First-principles data

Sc$_{2}$VTe$_{4}$ in Cm, at 300 kelvin by r²SCAN+rVV10 -> cubic anharmonic force as a percentage of the harmonic force at classical thermal displacements 19, 4ph percentage of the scattering rate of heat-carrying modes 5, percentage contribution of tunneling to thermal conductivity 2
Ti$_{8}$CN$_{7}$ in Fm$\bar{3}$m, at 600 kelvin by DFT-r2SCAN (remark: metallic, and in good metals electrons carry most of the heat; by r2SCAN, their part is 35 W/(m K) at 300 K; the lattice part leaves out scattering by electrons, so may be too high) -> phononic part of the thermal conductivity 19 W m-1 K-1, isotopically pure κ$_{ph}$ 20 W m-1 K-1, lattice thermal conductivity of a polycrystal with 100 nm grains 11 W m-1 K-1, thermal diffusivity α (lattice only) 4.8 mm²/s, isochoric heat capacity per unit volume 3.97 MJ/(m³ K), heat-capacity-weighted anharmonic linewidth-to-frequency ratio in percent 2.5
PtGeSe$_{3}$ in C2/m, electron transport by r²SCAN + spin-orbit coupling (remark: The undoped crystal's own electrons and holes change the coefficient by 10 μV/K or more up to 10¹⁸ per cm³ at 900 K, and the second set's often at heavier doping and lower temperature too. Those values hang on the gap, and on giving electrons and holes the same relaxation time. r2SCAN usually makes a gap too narrow. HSE06 gives these bands a gap of 1.34 eV) -> 600 K Seebeck coefficient when doped to 1e+18 carriers per cubic centimeter -464 uV/K, 600 K Seebeck coefficient when doped to 1e+19 carriers per cubic centimeter -270 uV/K, 600 K Seebeck coefficient when doped to 1e+20 carriers per cubic centimeter -112 uV/K, 600 K Seebeck coefficient when doped to 1e+21 carriers per cubic centimeter -77 uV/K
RhSn in P2$_{1}$3, at 600 kelvin by DFT-r2SCAN (remark: metallic, and in good metals electrons carry most of the heat; by r2SCAN, their part is 15 W/(m K) at 300 K; the lattice part leaves out scattering by electrons, so may be too high) -> phononic part of the thermal conductivity 1.7 W m-1 K-1, isotopically pure κ$_{ph}$ 1.7 W m-1 K-1, lattice thermal conductivity of a polycrystal with 100 nm grains 1.5 W m-1 K-1, thermal diffusivity α (lattice only) 0.69 mm²/s, isochoric heat capacity per unit volume 2.40 MJ/(m³ K), heat-capacity-weighted anharmonic linewidth-to-frequency ratio in percent 3.8